Computed values

F4̄3m GaAs(100) deposited on F4̄3m GaP(100), fit 2 | r2SCAN+rVV10 with HSE06 band edges (remark: this method missed its lab check) | band offset CBM(GaAs) − CBM(GaP) -0.38 eV